Computed values

Task: estimate the r²SCAN+rVV10 result for Na2Sc4Pd5 (I4/mmm, #139).
Answer: heat of formation -0.70 eV/atom

Q: What does DFT-PBE give for KRh2As2 (I4/mmm, #139)?
A: The heat of formation is -0.61 eV/atom.

Q: What does DFT-PBE give for CsBa2Au3 (Cmcm)?
A: The heat of formation is -0.60 eV/atom.

Task: estimate the DFT-r2SCAN result for Y2Cu2In (P4/mbm, #127).
Answer: heat of formation -0.43 eV/atom

Task: estimate the DFT-r2SCAN result for BaCu2SnSe4 (Ama2, #40).
Answer: heat of formation -0.88 eV/atom

Task: estimate the DFT-PBEsol result for Na3Si5B3O16 (P63).
Answer: heat of formation -2.62 eV/atom

Task: estimate the DFT-r2SCAN result for NbCoAs (Pnma, #62).
Answer: heat of formation -0.50 eV/atom

Task: estimate the DFT-r2SCAN result for Sr3MgTa2O9 (P-3c1, #165).
Answer: heat of formation -3.32 eV/atom

Task: estimate the DFT-r2SCAN result for Ca7Ag4Si4 (Imm2, #44).
Answer: heat of formation -0.43 eV/atom

Task: estimate the DFT-PBE result for Ba2Pt (P63/mmc, #194).
Answer: heat of formation -0.40 eV/atom

Task: estimate the DFT-r2SCAN result for Ni2FeTe2 (P21/m).
Answer: heat of formation -0.08 eV/atom

Q: What does DFT-r2SCAN give for Re47In (P-62m)?
A: The heat of formation is 0.03 eV/atom.

Task: estimate the rev-vdW-DF2 result for HgF2 (P-3m1, #164).
Answer: heat of formation -1.39 eV/atom
When HgF2 (Fm-3m) is measured, the formation enthalpy is -405 kJ/mol (298 K).

Task: estimate the r²SCAN+rVV10 result for WO3 (I-42d).
Answer: heat of formation -2.29 eV/atom
In the lab, WO3 (α) shows a formation enthalpy of -842.9 kJ/mol, or -2.184 eV/atom (298 K).

Q: What does DFT-r2SCAN give for TiAsSeS (P-3m1, #164)?
A: The heat of formation is -1.05 eV/atom.

Task: estimate the DFT-r2SCAN result for Pr2Co2B2Cl (P-4m2, #115).
Answer: heat of formation -0.83 eV/atom